First-principles data

- SrLaSi<sub>3</sub> (Cmcm), neutral lanthanum-on-strontium antisite defect, 30-atom supercell, elemental reference states: GGA-PBEsol formation energy -0.50 eV
- Hf5Ti2C7 (P-1), neutral Ti-on-Hf antisite (site 1 of 3), 42-atom cell, from the pure elements: vdW-DF3-opt2 (remark: doubtful: it includes the strain energy of another functional's geometry) formation energy 0.47 eV
- PtNb<sub>2</sub>S<sub>4</sub>Se<sub>2</sub> (C2/m), neutral niobium monovacancy, 27-atom supercell, elemental reference states: HSE06 (remark: doubtful: it includes the strain energy of another functional's geometry) formation energy 6.86 eV
- GaB<sub>4</sub>P<sub>5</sub> (R3m), neutral boron monovacancy (site 3 of 4), 40-atom supercell, elemental reference states: r2SCAN+SOC (remark: doubtful: it includes the strain energy of another functional's geometry) formation energy 3.53 eV
- Zr2NiAl8 (P4/mmm), neutral Al-on-Zr antisite, 33-atom cell, from the pure elements: PET-MAD-S 1.6 (machine-learned potential) formation energy 2.35 eV
- HfTi<sub>2</sub>O<sub>6</sub> (Cm), neutral oxygen interstitial, 36-atom supercell, elemental reference states: MACE-MPA-0 (machine-learned potential) formation energy 1.51 eV
- YLuSc<sub>2</sub>O<sub>6</sub> (R3), neutral scandium monovacancy (site 2 of 2), 40-atom supercell, elemental reference states: r²SCAN formation energy 14.17 eV
- Au<sub>5</sub>Ag<sub>2</sub>Cu (C2/m), neutral silver-on-gold antisite defect (next to 8 Au and 4 Cu), 32-atom supercell, elemental reference states: r2SCAN+SOC (remark: doubtful: it includes the strain energy of another functional's geometry) formation energy -0.02 eV
- ZrSnTe4 (Imma), neutral Sn vacancy, 24-atom cell, from the pure elements: r2SCAN-L (remark: doubtful: it includes the strain energy of another functional's geometry) formation energy 1.82 eV
- Al<sub>5</sub>Ge (Cmmm), neutral germanium-on-aluminum antisite defect (site 1 of 3), 36-atom supercell, Al-rich conditions: PET-OMAD-S (machine-learned potential) formation energy 0.01 eV
- Pb5CdSe3Te3 (P1), neutral Pb vacancy (next to 1 Se and 5 Te), 24-atom cell, from the pure elements: GGA-PBEsol formation energy 2.02 eV
- ordered Ge<sub>2.5</sub>Si<sub>4.5</sub>C (Pm), neutral carbon monovacancy (next to 4 Si), 32-atom supercell, elemental reference states: r²SCAN (remark: doubtful) formation energy 1.21 eV